Simulation summary

formula & case & functional & remark & result \\
\hline
amorphous SiO$_{2}$ with 4.1 OH groups/nm² & C atom (in a molecule with no bond to the surface; bonded to 2 H, N and C; one of 3 alike) of intact adsorbed NEt3, coverage 0.69 per nm² & r2SCAN on r2SCAN+rVV10 geometries & one small patch, and a learned potential made the glass; the surface is metastable, as it has a lower form; at best metastable, as a reacted form is lower & ground-state Bader charge of C 0.39 e; final-state partial charge on C from Bader analysis, including the charge of the core hole -0.74 e; change in adsorbate Bader electron population from the ground state to the core-hole state (overestimates electron transfer) 0.06; highest minus lowest initial-state C 1s core-level shift (CLS) among like atoms 0.08 eV \\
adsorbate-free, SrO-terminated (001) slab of tetragonal SrTiO$_{3}$ & etch step PF3(g) → F (on 3 Sr and 1 Ti) + PF2 (on 1 O and 2 Sr) (PF3 breaking its P-F bond), 1.21 nm² cell & RPBE//r2SCAN+rVV10 & not checked against measurements; the path starts from an adduct; the saddle covers only a later part of the step; the saddle may be that of another motion & reaction barrier with respect to the path's starting point -0.32 eV; E$_{TS}$ relative to the separated reactants -2.36 eV; overall barrier (largest rise from any state to a later one) 0.00 eV \\